## HfO$_{2}$:Ti (Pca2₁, Ti on 6.25% of cation sites), (001) film, -2% biaxial strain, one Hf$_{30}$Ti$_{2}$O$_{64}$ SQS, lowest-barrier unconstrained switching path found, 32 f.u.
r2SCAN meta-GGA results
remark: not checked against measurements; the path passes a structure below both polar states
ΔE$_{sw}$ (switching barrier): 31.8 meV per formula unit

## Σ57(445)[1$\bar{1}$0] STGB in bcc W
GGA-PBEsol results
remark: not checked against measurements
interfacial work of separation: 5.27 J m⁻²

## Si dangling bond with two Si and one O back bonds near the Si(001)/HfSiO$_{4}$ interface, in the silicon, 0.7 Å away from interface 1 with HfSiO$_{4}$, top (001) face
TASK results
remark: one site in one model; the same calculation in HSE06 failed its lab check
U_eff (q = 0): 0.92 eV

## beta-silicon nitride, substitutional Y on the Si site (YSi), charge 0, spin 1/2, about Cs symmetry, nucleus: N with 3 Si at 1.71 to 1.74 Å, 2.71 Å from the atom with the most spin, mean of 2 alike
DD-PBE0 on HSE06 geometries results
a$_{iso}$(¹⁴N): 0.88 MHz
¹⁴N dipolar HFCC A$_{dip}$ (A∥ = A$_{iso}$ + 2A_dip): 1.77 MHz
C$_{Q}$(¹⁴N): -2.24 MHz
net spin within the atom's Voronoi cell: 0.026 electrons

## appearance of F⁺ from gaseous TaOF$_{2}$ under electron impact (co-products: TaOF + 2 e⁻)
CCSD(T)//ωB97X-D3(BJ) results
remark: not checked against measurements
0 K thermochemical threshold energy: 23.97 eV

## splitting of CH$_{2}$NH* into CH$_{2}$* and NH* on the (010) face of NiSi terminated by nickel and silicon (b the shortest axis, c the longest)
harmonic transition-state theory on optB88-vdW//rev-vdW-DF2 results
remark: the same calculation in rev-vdW-DF2 missed its lab check on barriers
base-10 logarithm of the forward reaction rate constant in s⁻¹ at 200 °C: -3.0
base-10 logarithm of the forward reaction rate constant in s⁻¹ at 300 °C: -0.1
base-10 logarithm of the forward reaction rate constant in s⁻¹ at 400 °C: 2.0
log10 k$_{b}$ (s⁻¹ per site, unit coverages) at 300 °C: -6.2
log10 of the reactive uptake coefficient per gas-surface collision at T = 300 °C: 0.0

## clean Pt(111), surface Pt atom (bonded to 9 Pt, and to Cl of the adsorbate; level with the adsorbate-free surface's top heavy atom; one of 6 alike) beside the adsorbed product of the step MoO2Cl* → MoO2* + Cl* (earlier: MoO2Cl2 dissociates at its bond to Cl), θ = 0.94 nm⁻²
r2SCAN ΔSCF on r2SCAN+rVV10 geometries results
remark: its lab check passed, but had no case like this; the program warned about the relaxation's electronic state; the product may have lower forms
Fermi-referenced Pt 4f7/2 XPS binding energy calibrated to a single measured peak: 71.02 eV
XPS chemical shift of Pt 4f7/2 from the substrate component: -0.04 eV
Pt 4f7/2 initial-state shift vs. the substrate line: -0.15 eV
Pt 4f7/2 core-level shift from the substrate line (final-state part only): 0.11 eV

## TiSi2 (Cmcm), off-center P on Ti's site
LAK + defect scattering theory results
remark: not checked against measurements
Tr(Δρ$_{0}$)/(3c) (c → 0): 41.8 μΩ cm per at.%

## H transfer from adsorbed cyclo[CCH$_{2}$CH$_{2}$CHCHCH$_{2}$CH$_{2}$CH] to the Si-terminated IrSi(011) surface (indexed with b < a < c) to form adsorbed cyclo[CCH$_{2}$CHCHCHCH$_{2}$CH$_{2}$CH]
harmonic transition-state theory on RPBE//rev-vdW-DF2 results
base-10 logarithm of the forward reaction rate constant in s⁻¹ at 200 °C: 13.0
base-10 logarithm of the forward reaction rate constant in s⁻¹ at 300 °C: 13.1
base-10 logarithm of the forward reaction rate constant in s⁻¹ at 400 °C: 13.1
log10 k$_{b}$ (s⁻¹ per site, unit coverages) at 300 °C: 10.0

## monoclinic AgBi$_{6}$S$_{9}$ (C2/m, #12), relaxed using the r2SCAN functional, b the shortest axis and c the longest
r2SCAN meta-GGA results
remark: without dispersion, so weakly bound layers or chains may lie too far apart
ρ×λ figure of merit (constant mean free path, from the isotropic average of the conductivity tensor): 66.8 ×10⁻¹⁶ Ω m²

## HfO$_{2}$:Fe (Pca2₁, 6.25% cation-site substitution, 1.56% of O sites vacant for charge balance), zero external stress, single Hf$_{30}$Fe$_{2}$O$_{63}$ SQS cell, concerted ferroelectric switching by O migration across the cation layers via Pbcm
r2SCAN+rVV10 results
remark: this method missed its lab check; real films switch at far lower fields
E$_{c}$,int from the path's maximum slope, forward direction: 16.0 MV/cm
intrinsic coercive field for backward switching, from the steepest slope of the energy path: 15.8 MV/cm

## cubic nickel monoaluminide (Pm$\bar{3}$m, #221), S in an interstitial position (S$_\text{i}$), another low-lying configuration, sulfur surrounded by 4 nickel and 2 aluminum atoms, 1.51 Å from the nearest aluminum position in the pristine host
RPBE on rescaled r2SCAN geometries results
remark: not checked against measurements
relative energy E$_{rel}$ with respect to the site most favoured by r2SCAN (S with 4 Ni and 2 Al neighbours, no zero-point correction): 0.02 eV